Simulation summary

We ran r2SCAN+rVV10 on a free-standing (0001) film of 6 cation layers cut from hexagonal (P-3m1) La2O3 (indexed on a 3.9 × 3.9 × 6.1 Å cell, 2×2 cell, bare, doped with 1 Sc for La per 53 Å² cell, dopants in the second cation layer) (remark: this method missed its lab check) and found that its ΔE_seg from the slab center, negative if favorable is -0.125 eV per Sc.